DFT results

- the reaction MoCp(CO)2(NO)* → Mo(CO)2(NO)* + (Cp)* on Mo(321): rev-vdW-DF2 (remark: this method puts whole depositions too far uphill) reaction energy (each species adsorbed separately) -0.75 eV
- dissociation step Al(C5H7O2)* → Al* + C5H7O2* (C5H7O2 = acetylacetonate) on Ru(10-15), acac: acetylacetonate: optB88-vdW//rev-vdW-DF2 (remark: this method puts whole depositions too far uphill) reaction energy (each species adsorbed separately) 0.42 eV
- amorphous InGaZnO4 (cooled at 270 K/ps), O atom (bonded to 3 In and 1 Ga; to 2 In and 1 Ga without the defect; 2.76 Å from the defect) at an O vacancy holding two H (charge 0; as two H on metals; the missing O was bonded to 2 In, 1 Ga and 1 Zn; nearest metals Ga at 1.8 Å, In at 2.2 Å, In at 2.3 Å, Zn at 2.3 Å and In at 3.6 Å): LAK on r2SCAN geometries (remark: such values missed their lab check; a learned potential made the glass) quadrupole coupling C_Q of ¹⁷O 2.40 MHz
- amorphous InZnO_x (In/Zn = 1/1), O atom (neighbours In at 2.15 Å (which has 5 O), In at 2.25 Å (6 O), In at 2.30 Å (5 O), In at 2.44 Å (6 O); 2.31 Å from the defect) at interstitial H (charge -1; as H on metal; nearest metals In at 1.7 Å, In at 1.9 Å, In at 2.7 Å, In at 2.8 Å and In at 3.4 Å): HSE06 on r2SCAN geometries (remark: such values missed their lab check; a learned potential made the glass; usually not the lowest form at this charge) quadrupole coupling C_Q of ¹⁷O 2.75 MHz, field-gradient asymmetry η 0.35
- Si2N2O (Cmc21), vacancy of Si, charge -3, spin 1/2, about C1 symmetry, nucleus: N with 2 Si at 1.63 Å, 3.0 Å from the atom with the most spin: r2SCAN on HSE06 geometries (remark: in a test radical the isotropic part was over 25% off the all-electron value) isotropic ¹⁴N hyperfine coupling a 13.1 MHz, axial ¹⁴N hyperfine coupling b (A∥ = a + 2b) 2.03 MHz
- Ti2Rh (I4/mmm), no grain boundaries, completely diffuse surface scattering, orientation average: PBEsol + a Boltzmann size-effect model (remark: not checked against measurements; its bulk resistivity comes from a calculation that missed its lab check) square-wire resistivity at 295 K (5 nm wide) 39.7 μΩ cm, square-wire resistivity at 295 K (10 nm wide) 24.8 μΩ cm, square-wire resistivity at 295 K (20 nm wide) 17.3 μΩ cm, square-wire resistivity at 295 K (50 nm wide) 12.8 μΩ cm
- Ruddlesden-Popper-type Sr3Ti2O7 with 1 La and 1 Sc substituting for Sr and Ti, respectively, per 2 formula units, lowest arrangement found, stress-free, space group P1, the ideal Ruddlesden-Popper cell's axes a ≤ b: DFT-PBEsol (remark: the same calculation in PBEsol on the r2SCAN+rVV10 structure missed its lab check) optical permittivity along a 5.17, optical permittivity along b 5.17, optical permittivity along c 4.95
- substrate-free Hf0.5Zr0.5O2 film with a thickness of 8 cation layers, cut parallel to the (101) plane of the polar Pca21 crystal, 1×2 slab, polar along c, layer-by-layer Hf/Zr ordering, each 74 Å² cell carrying 3 added F⁻ on its positive face and 3 F in place of O on its negative face: r2SCAN+rVV10 (remark: not checked against measurements) energy of the crystal that it was cut from relative to the bulk monoclinic (P21/c) phase 38.7 meV per cation, vacuum level at the polarization's positive face minus that at its negative face 0.31 eV, change in ionisation energy from the bare film (from the bulk band edge, mean of both faces) 0.78 eV
- F-doped ZnO (P63mc, 1.39% of O sites substituted, 5.9×10²⁰ cm⁻³), periodic charge-neutral doping, pristine r2SCAN lattice constants, SOC not included: TASK on r2SCAN geometries (remark: the same calculation in HSE06 missed its lab check) Fermi level above the valence band edge 2.807 eV, rise of the absorption edge 0.833 eV, optical effective mass of the electrons 0.400 m_e, unscreened plasma energy 1.42 eV
- Ru2Si (Pnma), interstitial N: RPBE (remark: not checked against measurements) formation energy relative to that of N's most stable site (extreme Ru-rich limit, where a native defect costs no energy) 0.00 eV, formation energy relative to that of N's most stable site (extreme Si-rich limit, where a native defect costs no energy) 0.00 eV, formation energy relative to that of N's most stable site (chemical potentials midway between their two extremes) 0.00 eV
- gaseous HfCl3I⁺, doublet, cation of: trichloroiodohafnium: ωB97X-D3(BJ) shortest Hf-Cl distance (center to ligand) 2.276 Å, longest Hf-Cl distance (center to ligand) 2.296 Å, Hf-I distance 2.812 Å, Cl-Hf-Cl angle 116 degrees, smallest Cl-Hf-I angle 84 degrees, largest Cl-Hf-I angle 110 degrees
- the first intermediate in the aqueous cleavage of the Si-O bond of Si(OSiH3)2(OH)-OSiH3 (a cluster model of SiO2) by H2O2 (keeping its O-O bond), 3 further explicit waters, etchant at 1 mol/L, associative path; at this point: adduct: ωB97M-V/SMD//B3LYP-D4 Si-O Wiberg bond order (bond to the leaving group) 0.57, intrinsic atomic orbital charge on the central Si 1.85 e, intrinsic atomic orbital charge on the leaving O -1.02 e
- bare TiN(100) compared with a-Si3N4 terminated by 4.3 NH2 and 4.3 NH groups per nm², initial uptake of bis(cyclopentadienyl)ruthenium after the inhibitor pyridine (100 Pa; a full layer wherever it stays), p_precursor = 10 Pa: transition-state theory on r2SCAN+rVV10 (no better than guessing on published processes) (remark: this method missed its lab check on sticking probabilities; first steps on ideal surfaces, not a film's selectivity; one patch of a glass that a learned potential made; the slab has a lower form; this approach missed its lab check on selectivity; uptake on TiN(100) may be too low) log10 of the uptake rate on TiN(100) over that on Si3N4 (150 °C) -18.1, log10 of the uptake rate on TiN(100) over that on Si3N4 (250 °C) -14.5, log10 of the uptake rate on TiN(100) over that on Si3N4 (350 °C) -12.0
- decomposition of adsorbed SiClN(C(CH3)(NCH(CH3)2))(CH(CH3)2) to adsorbed N,N'-diisopropylacetamidinate and adsorbed SiCl on the silicon-terminated (111) surface of CoSi2, iPr-amd: N,N'-diisopropylacetamidinate: harmonic transition-state theory on rev-vdW-DF2 (remark: this method missed its lab check on barriers) log10 of the forward rate constant in s⁻¹ (200 °C) 0.2, log10 of the forward rate constant in s⁻¹ (300 °C) 2.4, log10 of the forward rate constant in s⁻¹ (400 °C) 4.0, log10 of the backward rate constant in s⁻¹ (300 °C, per site at unit coverages) 3.4
- polar orthorhombic (Pca21) HfO2 with La on 6.25% of the cation sites and Nb on 6.25% of the cation sites, stress-free, one quasi-random Hf28La2Nb2O64 cell, lowest unconstrained path found for polarization reversal in 32 formula units: HSE06 on r2SCAN+rVV10 geometries calculated band gap (at the transition state) 4.80 eV
- wurtzite Al0.67Sc0.33N with 8.33% Ca and 8.33% Si on the cation sublattice, zero stress, one Al24Sc16Si4Ca4N48 special quasirandom structure (SQS): r2SCAN+rVV10 volume per cation site 23.84 Å³, c/a ratio 1.525, mean internal parameter u 0.3958
- β-Si3N4(0001) terminated with 6.0 NH2 and 6.0 NH groups per nm², reaction N-AlEt2* + NH3 → N-AlEt(NH2)* + C2H6 (co-reactant's ligand exchange; following N-H* + AlEt3 → N-AlEt2* + C2H6; the grafted Al is bonded to one N and two NH2 of the surface), surface supercell of 1.50 nm²: ωB97M-V//r2SCAN+rVV10 (remark: r2SCAN+rVV10 missed its lab check on barriers; a higher saddle may lie on the way; a lower path may exist) activation barrier (from the adsorbed state) 1.74 eV, transition-state energy (relative to the separated reactants) 1.40 eV, reverse barrier (from the adsorbed products) 2.61 eV
- m-HfO2, Hf-site Mn, net charge -1, spin quantum number 2, approx. C1 local symmetry: r2SCAN on HSE06 geometries net spin on all the Hf atoms 0.04 electrons, net spin on all the Mn atoms 3.79 electrons, net spin on all the O atoms 0.16 electrons
- Ca2Zn3Sn6 (Cmcm), r2SCAN-optimized geometry with lattice parameters c < a < b: r2SCAN with spin–orbit coupling ballistic conductance per area (across the (001) plane) 0.199 ×10¹⁵ S/m², ballistic conductance per area (across the (100) plane) 0.191 ×10¹⁵ S/m², ballistic conductance per area (across the (010) plane) 0.123 ×10¹⁵ S/m², ballistic conductance per area (across the (110) plane) 0.190 ×10¹⁵ S/m², ballistic conductance per area (across the (101) plane) 0.195 ×10¹⁵ S/m², ballistic conductance per area (across the (011) plane) 0.196 ×10¹⁵ S/m²
- gas-phase dissociative ionization e⁻ + Fe(CO)3(NMe3) → Fe(CO)3⁺ + NMe3 + 2 e⁻: PBE0-D3(BJ)//ωB97X-D3(BJ) (remark: not checked against measurements) thermochemical threshold energy at 0 K 8.42 eV
- AlAs, Al-site Na: DFT-HSE06 distance from the Na atom to its nearest neighbour, As (charge +1) 2.81 Å, displacement of the Na atom from the lattice site (charge +1) 0.84 Å, distance from the Na atom to its nearest neighbour, As (charge 0) 2.70 Å, displacement of the Na atom from the lattice site (charge 0) 0.49 Å, distance from the Na atom to its nearest neighbour, As (charge -1) 2.64 Å, displacement of the Na atom from the lattice site (charge -1) 0.32 Å
- clean Si0.5Ge0.5(001)-2×1, band of the bend of SiH bonded to two Ge and Si (2 modes per cell) at the reacting site after the step SiH2Cl2(g) → SiHCl2* + H* (at the two atoms of one dimer (bare Si and bare Si)), simulation cell of 2.5 nm²: DFT-PBEsol (remark: not checked against measurements; the product may have lower forms; rough, from few k-points) infrared intensity (per cell, summed over both in-plane directions) 720 km/mol
- reaction Ni(iPr-amd)2(g) + 2 SiH2I2(g) → NiSi2(s) + 2 CH3CH(CH3)NCCH2(g) + 2 CH3CN(g) + C2H2(g) + 4 H2(g) + 4 HI(g), iPr-amd: N,N'-diisopropylacetamidinate: rev-vdW-DF2 (remark: this method missed its lab check, putting depositions too far uphill) electronic reaction energy 9.87 eV, reaction free energy with each gas at 1 bar (200 °C) 1.39 eV, reaction free energy with each gas at 1 bar (300 °C) -0.08 eV, reaction free energy with each gas at 1 bar (400 °C) -1.55 eV
- an isolated pair of neutral Te and Ir atoms, lowest electronic state found, spin-unrestricted: scalar-relativistic r2SCAN (remark: spin-contaminated, so the true ground state's may differ) net number of unpaired spins (0.6 Å apart) 1
- rutile SnO2, missing Sn atom, charge -3, spin 1/2, about C1 symmetry, nucleus: Sn with 6 O at 2.04 to 2.08 Å, 3.97 Å from the atom with the most spin: DFT-HSE06 (remark: the isotropic part lacks core polarization) isotropic ¹¹⁹Sn hyperfine coupling a 20.9 MHz, axial ¹¹⁹Sn hyperfine coupling b (A∥ = a + 2b) -0.32 MHz
- reaction Si3H8* → SiH3SiH2* + SiH3* on Si-terminated C54-TiSi2(111) precovered with 8.8 Si per nm², A = 1.36 nm²: optB88-vdW//rev-vdW-DF2 (remark: not checked against measurements) reaction energy (each species adsorbed separately) -0.80 eV
- InP (F-43m), glide on (111) with slip vector 1/6[11-2], glide-set plane, n-type with a carrier density of 2×10²⁰ cm^-3: DFT-r2SCAN (remark: not checked against measurements) unstable stacking fault energy (relaxed only along the normal) 1104 mJ/m², fraction of the slip at the energy's maximum (relaxed only along the normal) 0.5, greatest restoring stress (relaxed only along the normal) 14.95 GPa, fault energy after the whole slip (relaxed only along the normal) 22.5 mJ/m²
- TaSi2 film grown by thermal ALD from sequential TaF5 and Si2H6 exposures, in that order, on Si-terminated TaSi2(10-12), doses: 10 Pa for 2 s then 100 Pa for 10 s, with 5 s purges: a mean-field microkinetic model on RPBE//rev-vdW-DF2 (worse than guessing on published processes) (remark: this model missed its lab check; some by-products' volatility is assumed; saturation is unsure, as dense layers rebuild the surface; no growth of TaSi2; that may be false, as this functional puts deposition too far uphill) net Si growth per cycle (100 °C) 0.00 atoms/nm², net Ta growth per cycle (100 °C) 0.00 atoms/nm², net Si growth per cycle (200 °C) 0.00 atoms/nm², net Ta growth per cycle (200 °C) 0.00 atoms/nm², net Si growth per cycle (300 °C) 0.00 atoms/nm², net Ta growth per cycle (300 °C) 0.00 atoms/nm²
- gaseous Re(OMe), name: methoxorhenium: PBE0-D3(BJ)//ωB97X-D3(BJ) (remark: not checked against measurements) vertical ionization energy 7.10 eV, adiabatic ionization energy 7.05 eV, vertical electron affinity 0.67 eV, adiabatic electron affinity 0.91 eV, anion vertical detachment energy 1.11 eV
- the Si vacancy on Si-terminated CsCl-type RuSi(111), ideal cut, lowest-energy termination: DFT-r2SCAN (remark: not checked against measurements; this ideal face wouldn't be stable in equilibrium) effective formation energy (against the bulk, stoichiometric crystal at 300 °C) 1.74 eV
- Si dangling bond with two N and one O back bonds near the Si(001)/Si4O5N2 interface, 1.9 Å into the amorphous Si4O5N2 from interface 1, total charge 0, reaction: Si-H + HF → Si-F + H2: RPBE (remark: one path at one site in one model; not checked against measurements) energy of the initial state relative to the neutral passivated site alone and HF in the gas -0.06 eV, energy of the transition state relative to the neutral passivated site alone and HF in the gas 1.63 eV, energy of the final state relative to the neutral passivated site alone and HF in the gas -0.93 eV, reaction energy from separated reactants to separated products -1.03 eV
- Nb2CS MAX phase, relaxed using the r2SCAN functional: DFT-PBEsol product ρλ of resistivity and mean free path (constant mean free path, along a) 8.94 ×10⁻¹⁶ Ω m², product ρλ of resistivity and mean free path (constant mean free path, along c) 26.9 ×10⁻¹⁶ Ω m², product ρλ of resistivity and mean free path (constant mean free path, from the conductivity's mean over directions) 11.5 ×10⁻¹⁶ Ω m²